Crystal  Case  Theory  Effective coordination number of C  Mean bond length of C [Å]
rocksalt (RS) AlN supercell with substitutional doping of 2.08 Ti per 100 cations and 2.08 C per 100 anions  cell and ions relaxed to zero stress, single Al47TiCN47 SQS cell  r2SCAN+rVV10  5.9  2.012